DFT results

Compound & Space group & Case & Functional & Remark & Result \\
\hline
ErNaO2 & No. 15 & Va_Na center, site 4e at 0 0.06 0.25, in the growth that favours it most & r2SCAN with HSE06 band edges & further charges may be stable & defect formation enthalpy with the Fermi energy at midgap 0.31 eV \\
Ti3WP6O24 & No. 146 & Ti_W center & r2SCAN with HSE06 band edges & - & number of unpaired electrons in the -1 charge state 1; number of unpaired electrons in the -2 charge state 0.00 \\
CoAsS (cobalt arsenic sulfide) & No. 31 & O_S center, in the growth that favours it most & r2SCAN with HSE06 band edges & - & defect formation enthalpy with the Fermi energy at midgap 1.11 eV \\
Ga2S3 & Imm2 & Mg on Ga's site & r2SCAN with HSE06 band edges & - & number of unpaired electrons in the +1 charge state 0.00; number of unpaired electrons in the 0 charge state 1; number of unpaired electrons in the -1 charge state 0.00 \\
3C-carborundum & No. 216 & Mn_Si center, in the growth that favours it most & r2SCAN with HSE06 band edges & - & defect formation enthalpy with the Fermi energy at midgap 2.08 eV \\
C4H5DyN2O7S & P21/c & - & r2SCAN+rVV10 & 4f levels left out & calculated layer band gap at least 4.35 eV \\
Au3Y3Sb4 & No. 220 & Sn_Sb center, in the growth that favours it most & r2SCAN with HSE06 band edges & further charges may be stable & formation energy at the VBM for charge state +2 0.36 eV; formation energy at the VBM for charge state +1 0.55 eV; formation energy at the VBM for charge state 0 0.69 eV; formation energy at the VBM for charge state -1 0.88 eV \\
MgAl2O4 (magnesium aluminum oxide) & No. 156 & (11-20) slab, terminated by half a layer of AlO2, with MgAlO2 beneath, from the bulk band edges & HSE06 hybrid DFT & - & electron affinity 1.5 eV \\
L1₂-ordered AgPt3 (110) surface & - & terminated by 2 Pt, with PtAg beneath and, on the other side, PtAg-terminated, with 2 Pt beneath & r2SCAN meta-GGA & - & mean surface energy γ 1.80 J/m²; average of the principal surface stresses (mean of both faces, tension positive) 2.1 N/m \\
alarsite (aluminium arsenate) & - & F_O center, site 6c at 0.11 0.7 0.28 & r2SCAN with HSE06 band edges & - & emission FWHM at 300 K for hole capture in charge state 0 0.88 eV \\
IrMn3 (10-11) surface & No. 194 & terminated by 2 Mn, with MnIr beneath & r2SCAN meta-GGA & - & E_surf 2.1 J/m² \\
Ta2PdS6 & C2/m & Pr on Pd's site & HSE06 hybrid DFT & 4f levels left out & transition level ε(+/0) measured from the VBM 0.29 eV; transition level ε(+/0) measured down from the CBM 0.02 eV \\
rocksalt barium monotelluride & - & O_Te center & r2SCAN+rVV10 with HSE06 band edges & - & transition level ε(2+/0) measured from the VBM 0.08 eV; transition level ε(2+/0) measured down from the CBM 2.22 eV \\
cubic yttrium(III) oxide & No. 206 & (Ge_Y–Ca_Y) defect complex & r2SCAN meta-GGA & - & ΔE relative to the closest pair (lowest found, q = 0, d = 5.31 Å) 0.21 eV; ΔE relative to the closest pair (lowest found, q = 0, d = 5.35 Å) 0.23 eV \\
ordered Hf0.5Zr0.5O2 & No. 7 & (Ti_Hf–La_Zr) defect complex, an ordered alloy & r2SCAN meta-GGA & the host may rearrange around La_Zr–Ti_Hf(+1) & complex binding energy (positive if bound) for La_Zr^{0} + Ti_Hf^{+} → (La_Zr–Ti_Hf)^{+} 0.39 eV \\
AlPd2Ca2 (001) surface & No. 15 & terminated by half a layer of Al, with Ca beneath & r2SCAN meta-GGA & - & E_surf 1.1 J/m² \\
Ca3Ge0.381Sn0.619O & No. 221 & randomly substituted solid solution & r2SCAN meta-GGA & - & mixing enthalpy ΔH_mix 2.7 meV/atom; interaction parameter of mixing Ω_mix 0.058 eV per shared site; ρ_calc 3.62 g/cm³; excess volume relative to Vegard's law 0.0 % \\
cubic distrontium silicide (110) surface & No. 225 & Sr2Si-terminated, with Sr2Si beneath, from the bulk band edges & HSE06 hybrid DFT & - & electron affinity 2.6 eV \\
beta-silver vanadium trioxide & No. 8 & Cl_O center, site 2a at 0.43 0 0.85 & r2SCAN with HSE06 band edges & further charges may be stable & emission FWHM at 300 K for hole capture in charge state 0 0.47 eV \\
ZnMgSrF6 & No. 163 & H_i center, in the growth that favours it most & r2SCAN with HSE06 band edges & - & formation energy at the VBM for charge state +1 -2.95 eV; formation energy at the VBM for charge state 0 3.23 eV; formation energy at the VBM for charge state -1 7.76 eV \\
sinoite (disilicon dinitride oxide) & - & B_Si center & r2SCAN with HSE06 band edges & further charges may be stable & full width at half maximum of the emission band at 300 K for electron capture at charge 0 0.77 eV \\
Zn0.75Be0.25SiN2 & No. 33 & randomly substituted solid solution & r2SCAN meta-GGA & - & average Be–N nearest-neighbor distance 1.85 Å; average Zn–N nearest-neighbor distance 2.02 Å \\
InRbCs2P2 & No. 72 & Va_Cs center, in the growth that favours it most & r2SCAN+rVV10 with HSE06 band edges & further charges may be stable & formation energy at the VBM for charge state 0 1.50 eV; formation energy at the VBM for charge state -1 1.85 eV \\
Cs2IrCl6 (cesium hexachloroiridate) & No. 225 & (331) slab, terminated by 2 Cl, with CsCl beneath & r2SCAN+rVV10 & - & scalar surface stress ½ Tr f (positive if tensile) 0.1 N/m \\
wurtzite GaN & P63mc & S on N's site next to interstitial H & HSE06 hybrid DFT & - & complex binding energy (positive if bound) for S_N^{+} + H_i^{+} → (S_N–H_i)^{2+} -0.50 eV; complex binding energy (positive if bound) for S_N^{+} + H_i^{-} → (S_N–H_i)^{0} 0.81 eV \\
Sr3GeO5 & No. 130 & Eu_Sr center, site 8f at 0.06 0.94 0.25 & r2SCAN with HSE06 band edges & - & transition level ε(+/0) measured from the VBM 2.66 eV; transition level ε(+/0) measured down from the CBM 1.96 eV \\
BaCaCuO3 & No. 71 & randomly substituted solid solution & r2SCAN meta-GGA & - & mixing enthalpy ΔH_mix 55.0 meV/atom; interaction parameter of mixing Ω_mix 0.660 eV per shared site; net spin moment ms 0.00 μ_B/atom; ρ_calc 5.41 g/cm³; excess volume relative to Vegard's law 1.3 % \\
ordered Cd0.5Zn0.5SiAs2 (001) surface & No. 82 & terminated by half a layer of CdSi, with 2 As beneath, from the bulk band edges & r2SCAN meta-GGA & - & electron affinity 3.4 eV \\
baddeleyite-type NbON & P21/c & N vacancy & HSE06 hybrid DFT & - & transition level ε(3+/+) measured from the VBM 1.49 eV; transition level ε(3+/+) measured down from the CBM 1.28 eV \\
Co4TbB (10-11) surface & No. 191 & terminated by half a layer of Tb, with Co beneath & r2SCAN meta-GGA & - & E_surf 2.2 J/m² \\
Cu6TlS4 (105) surface & No. 139 & Cu-terminated, with Cu, Cu and S beneath & r2SCAN meta-GGA & - & Cu surface-atom displacement along the outward normal, referenced to the slab center -0.89 Å \\
half-Heusler PtDySb (100) surface & - & Pt-terminated, with DySb beneath, from the bulk band edges & r2SCAN meta-GGA & 4f levels left out & electron affinity 3.8 eV \\